Simulation summary

compound, system, theory, remark, result
bare C54-TiSi2(001), "surface Ti atom (bonded to 8 Si, and to C of the adsorbate; level with the adsorbate-free surface's top heavy atom) beside intact adsorbed W(CO)6, coverage 0.64 per nm²", r2SCAN on r2SCAN+rVV10 geometries, "the thin slab distorts; the surface is metastable, as it has a lower form; at best metastable, as a reacted form is lower", "Q_Bader of Ti (ground state) 1.27 e; Q_Bader of Ti (final state, incl. core-hole charge) 0.86 e"
vacuum-separated HfO2 (111) slab containing 5 cation layers and constructed from the monoclinic structure (space group P21/c), NH3 coverage of 3 per 49 Å² on each side, PBEsol on r2SCAN+rVV10 geometries, not checked against measurements; sensitive to the arrangement of H, vacuum-level difference ΔE_vac between the two sides (absolute value) 0.01 eV
Cu_W in a-WSi2, "sample mean, one value per site", r2SCAN, not checked against measurements; a learned potential made the glass; sites were chosen for an easy hop of the host's atom, barrier to jump into a neighbouring W vacancy 0.73 eV
gaseous HfF(OMe)3, -, PBE0-D3(BJ), -, dipole moment 2.79 D; orbital energy of the HOMO -7.86 eV; computed E_gap (HOMO-LUMO) 7.48 eV; ZPE 331.1 kJ/mol; entropy at 298 K and standard pressure 489 J/(mol K); ω of the strongest IR band (harmonic) 1225 cm-1
fluorine incorporated in place of oxygen in an amorphous In-Zn-O network (In-to-Zn ratio of 1 to 3), "O site, d(O–Zn) = 1.93, 2.02, 2.03 Å and d(O–In) = 2.11 Å in the defect-free cell", HSE06 (relaxed in HSE06), a learned potential made the glass; not checked against measurements; one site in one model, (+/−) defect level below the bottom of the conduction band -0.74 eV
"ZrO2 in the polar orthorhombic Pca2_1 structure with La replacing 6.25% and Ce replacing 3.12% of the cations, charge-balanced by vacancies on 1.56% of the O sites", "fully relaxed, single Zr29La2CeO63 SQS", r2SCAN+rVV10, -, "⟨ε^S⟩, static relative permittivity 27.2; εa at fixed strain (static, long axis) 22.8; static relative permittivity εr along the b axis at constant strain 28.1; static dielectric tensor component ε33 at fixed strain, with 3 along the polar axis c 30.8"
SiHF3(a) → SiF3(a) + H(a) on the Si-terminated (110) face of Mo5Si3, -, harmonic transition-state theory on r2SCAN+rVV10//rev-vdW-DF2, the same calculation in rev-vdW-DF2 missed its lab check on barriers; the saddle is mainly another motion than the bond's breaking, log10 of the rate constant of the forward reaction in s⁻¹ at 200 °C 10.4; log10 of the rate constant of the forward reaction in s⁻¹ at 300 °C 10.6; log10 of the rate constant of the forward reaction in s⁻¹ at 400 °C 10.8; log10 of the reverse reaction rate per site in s⁻¹ at unit coverages and 300 °C 1.4; log10 of the reaction probability per incident gas molecule at 300 °C -2.4
bond-breaking step that turns adsorbed Al(CH2CHCH2)Cl into adsorbed Al(CH2CHCH2) plus chlorine adatom on Al/Ir-terminated IrAl(110), -, harmonic transition-state theory on r2SCAN+rVV10//rev-vdW-DF2, the same calculation in rev-vdW-DF2 missed its lab check on barriers, log10 of the rate constant of the forward reaction in s⁻¹ at 200 °C 2.6; log10 of the rate constant of the forward reaction in s⁻¹ at 300 °C 4.6; log10 of the rate constant of the forward reaction in s⁻¹ at 400 °C 6.0; log10 of the reverse reaction rate per site in s⁻¹ at unit coverages and 300 °C 11.8